We ran LAK on r2SCAN geometries on an O atom (bonded to 2 In and 1 Zn; 3.43 Å from the defect) at interstitial H (charge -1; as H on metal; nearest metals Zn at 1.7 Å, Zn at 1.7 Å, Zn at 2.4 Å, Zn at 2.5 Å and Zn at 3.0 Å) in amorphous InGaZnO4 (cooled at 270 K/ps) (remark: such values missed their lab check; a learned potential made the glass; usually not the lowest form at this charge) and found that its electric quadrupole coupling constant C_Q of the O-17 nucleus is 5.16 MHz.